Calculations on O-deficient, N-doped tetragonal HfO2 (P42/nmc) with 3.12% N on anion sites and 1.56% compensating vacancies on O sites (epitaxially constrained to the polar phase's -2% biaxially strained (001) plane, in its own most stable orientation, Hf32O61N2 cell) with r2SCAN+rVV10 (remark: not checked against measurements; the tetragonal cell is distorted, and is tetragonal only on average) yield a shortest edge of the pseudocubic cell of 4.919 Å, a middle edge of the pseudocubic cell of 5.123 Å and a longest edge of the pseudocubic cell of 5.187 Å.
With rev-vdW-DF2, we obtain for N2O(a) → NO(a) + N(a) on Ru(0001) precovered with 1.3 2,4-dimethylpentadienyl/nm² (1.59 nm² cell, dmpd: 2,4-dimethylpentadienyl) (remark: this method missed its lab check on clean surfaces' barriers) an activation barrier from the adsorbed reactant of 0.19 eV, a reverse activation barrier from the separately adsorbed products of 2.30 eV and an energy of the transition state relative to the gas-phase reactant of -1.31 eV.
With DD-PBE0 on HSE06 geometries, we obtain for a substitutional In impurity at the Zr site in m-zirconia (charge +1, spin 1, about C1 symmetry, nucleus: O with 3 Zr at 2.04 to 2.22 Å, 2.84 Å from the atom with the most spin) (remark: a lower, rearranged state exists) an isotropic ¹⁷O hyperfine coupling a of -2.74 MHz, an axial ¹⁷O hyperfine coupling b (A∥ = a + 2b) of -3.19 MHz, a quadrupole coupling eQVzz/h of ¹⁷O of -1.25 MHz and a net spin on the atom (in its Voronoi cell) of 0.036 electrons.
With HISS, we obtain for a substitutional Sc impurity at the Al site paired with H in an interstitial position in aluminum nitride (spin magnetic moments of 1 and 0 μB in charge states 0 and -1, respectively) (remark: one charge is never the lowest (negative U); such values missed their lab check) a vertical emission energy if radiative (electron capture at charge 0) of 2.70 eV, a vertical photoionization energy (electron release from charge -1) of 5.39 eV, a vertical emission energy if radiative (hole capture at charge -1) of 1.22 eV and a vertical photoionization energy (hole release from charge 0) of 3.92 eV.
With r2SCAN ΔSCF on r2SCAN+rVV10 geometries, we obtain for a V atom (in C6H14O3V; bonded to 3 O, and to N of the surface) of the adsorbed product of the step N-H* + VO(OiPr)3 → N-VO(OiPr)2* + iPrOH on β-Si3N4(0001) (6.0 NH2/nm², 6.0 NH/nm²) (at a coverage of 0.67/nm²) (remark: its lab check passed, but had no case like this; its calibration, in a metal, may not carry over; the product may have lower forms; less sure, as electrons probably drifted into a level that the hole pulls down; less sure for a transition metal in a compound) a core-level V 2p3/2 binding energy (from the vacuum level of the adsorbate-free surface, calibrated to one measured line) of 520.42 eV.
With rev-vdW-DF2, we obtain for atomic C on acac-precovered Mo(110) (2.3 acac/nm²) (1.75 nm² cell, acac: acetylacetonate) (remark: the layer has a lower arrangement that the search missed) a net Bader charge on the adsorbate of -1.37 e, a work function change on adsorption of -0.07 eV and a highest harmonic wavenumber of the adsorbate of 805 cm-1.
Calculations on the reaction Al-O + H2 → Al-H + H-O of one molecule with one Al-O bond in Al3O3N with an amorphous structure (attack on Al bonded to 3 O and 1 N, at one 1.74 Å bond chosen for a low-energy TS, the leaving O linking 3 Al with angles of 117° and 126° to that bond) with r2SCAN+rVV10 (remark: not checked against measurements; a learned potential made the glass; the search is unsure in glasses with a metal) yield an energy of the molecule beside the bond before it reacts (relative to the free gas and the empty glass) of 0.58 eV.
With GGA-PBEsol, we obtain for C located at the Σ5 (001) twist grain boundary of bcc W (solute coverage of one atom per 1.00 nm²) (remark: only its sign in r2SCAN was checked against measurements) a Rice-Wang change in the work of separation per solute atom (negative if embrittling) (solute at its most stable site on either fracture surface) of 0.11 eV.
Calculations on Al at a substitutional site paired with the C self-interstitial in diamond (carbon) (charge -2, spin 1/2, about Cs symmetry, nucleus: C with 4 C at 1.50 to 1.56 Å, 2.17 Å from the atom with the most spin, mean of 2 alike) with HSE yield a principal ¹³C hyperfine value (smallest in size) of 39.7 MHz, a principal ¹³C hyperfine value (middle in size) of 40.4 MHz, a principal ¹³C hyperfine value (largest in size) of 50.5 MHz and a core-polarization part of the isotropic ¹³C hyperfine coupling of -2.07 MHz.
With harmonic transition-state theory on RPBE//rev-vdW-DF2, we obtain for the reaction NiCp(NO)* → Ni(Cp)* + NO* on Ni/Si-terminated NiSi(111) precovered with 5.2 Cl per nm² (supercell area of 1.16 nm²) (remark: the layer rearranges into a higher form than its reference, and a lower one may exist; the search may have missed a lower arrangement of the layer; may be too fast, as any rise to the separated fragments isn't counted; the reactant is unbound in this method, so this means little) a log10 of the forward rate constant in s⁻¹ (200 °C) of 6.6, a log10 of the forward rate constant in s⁻¹ (300 °C) of 7.7 and a log10 of the forward rate constant in s⁻¹ (400 °C) of 8.4.
With PBEsol at r2SCAN's lattice, we obtain for a substitutional P impurity at the Te site paired with H in an interstitial position in cadmium telluride (charge 0, C3v symmetry, local vibrational mode: the highest of 4, mainly a stretch of P-H) (remark: the structure may be metastable in r2SCAN) a harmonic wavenumber (64-site cell, one k-point) of 2189 cm-1.
With RPBE on rescaled r2SCAN geometries, we obtain for brittle cleavage parallel to the (11-20) crystallographic plane of Al3Pd2 (P-3m1, trigonal) (D513, separation between layers spaced 2.11 Å, each face exposing Pd and Al) (remark: not checked against measurements) a relaxed work of separation (both faces together, in the 1×1 cell) of 2.40 J/m², a rigid work of separation (both faces together, unrelaxed) of 2.47 J/m² and a peak traction (in rigid separation, estimated at r2SCAN's peak opening) of 17.2 GPa.
Calculations on an O atom (bonded to 1 In and 3 Zn; 2.58 Å from the defect) at interstitial H (charge +1; as a hydroxyl; nearest metals Zn at 2.4 Å, Zn at 2.5 Å, In at 2.5 Å, Ga at 2.7 Å and In at 2.7 Å) in amorphous In-Ga-Zn-O (In:Ga:Zn = 2:1:3) with r²SCAN (remark: not checked against measurements; a learned potential made the glass; includes a lasting rearrangement of the glass; without the cell's charged background, about 0.2 eV higher per unit of positive charge; with the core hole its sign may differ) yield an initial-state O 1s binding-energy shift (relative to its element's mean in the defect-free film) of -0.36 eV and an initial-state O 1s binding-energy shift (relative to the same atom without the defect) of 0.24 eV.
With one-shot HSE06 on r2SCAN+rVV10 orbitals and geometries, we obtain for a free-standing rutile (P42/mnm) TiO2(110) slab with 6 cation layers ((2×1) surface supercell, unpassivated, 2 Nd_Ti + 1 V_O per 38 Å², dopants in the central layers) (remark: not checked against measurements; one-shot gaps come out too wide in this compound; the k-mesh can miss a band edge; 4f levels left out) an electron affinity (face with the higher vacuum level) of 4.74 eV, an electron affinity (face with the lower vacuum level) of 4.29 eV and a calculated band gap (counting any surface states) of 3.83 eV.
With r²SCAN, we obtain for S-doped SiGe (F-43m, 7.3×10²⁰ cm⁻³, 3.12% of Ge sites substituted) (ordered alloy phase, neutral dopant superlattice, r2SCAN cell parameters of the undoped host, -43m symmetry at the dopant) (remark: not checked against measurements; another form is close in energy, and other methods may prefer it) a mean nearest-neighbor distance of S of 2.470 Å, a displacement of S from the lattice site of 0.00 Å, a mean nearest-neighbor distance of the replaced atom in the undoped host of 2.402 Å, a mean linear lattice strain if the cell were freed of -0.022 %, a linear lattice strain per dopant density of -0.31 Å³ and a calculated change in the band gap from the dopants' lattice strain alone of -0.001 eV.
With r²SCAN, we obtain for Zr on Ti's site in amorphous Ti38B25N37 (mean over sites) (remark: not checked against measurements; a learned potential made the glass; sites were chosen for an easy hop of the host's atom) a binding energy to a neighbouring Ti vacancy (positive if they attract) of 0.36 eV, a barrier to hop into a neighbouring Ti vacancy of 0.90 eV and an activation energy of the vacancy hop relative to Ti's own (barrier difference less binding) of -0.66 eV.